Computed values

Ba2Y2O5 in C2/m by r²SCAN -> average of the 5 shortest interatomic distances from the Y site 2.300 Å
Y₂Sr₂O₅ in C2/m by HSE -> average of the 5 shortest interatomic distances from the Y site 2.274 Å